Simulation summary

| Crystal | Case | Theory | Remark | Electronic free energy relative to AbBcBbA BcCaCcB stacking with 3×10¹³ holes per cm² [meV per unit cell] | Electronic free energy relative to AbBcBbA BcCaCcB stacking with 1×10¹³ holes per cm² [meV per unit cell] | Electronic free energy relative to AbBcBbA BcCaCcB stacking with 0.3×10¹³ holes per cm² [meV per unit cell] | Electronic free energy relative to AbBcBbA BcCaCcB stacking with no carriers [meV per unit cell] | Electronic free energy relative to AbBcBbA BcCaCcB stacking with 0.3×10¹³ electrons per cm² [meV per unit cell] | Electronic free energy relative to AbBcBbA BcCaCcB stacking with 1×10¹³ electrons per cm² [meV per unit cell] |
|---|---|---|---|---|---|---|---|---|---|
| parallel bilayer of WSi2N4 midway between AbBcBbA BcCaCcB and AbBcBbA CaAbAaC stacking | site order bottom to top, uppercase = anion, symmetric double-gate doping, T_el = 300 K, fixed ions | DFT (LDA) | not checked against measurements | 10.06 | 10.11 | 10.05 | 9.97 | 10.03 | 10.04 |